DFT results

free-standing (111) slab of monoclinic (P21/c) Hf0.5Zr0.5O2 with 6 cation layers, Hf and Zr in alternate planes, bare, doped with 1 Ge for Hf per 49 Å² cell, dopants in the outermost cation layer by LDA on r²SCAN+rVV10 geometries (remark: the same calculation in r2SCAN+rVV10 missed its lab check; includes a lasting rearrangement of the host) → Ge dopant segregation energy referenced to the mid-film position, negative for favorable segregation -0.937 eV per Ge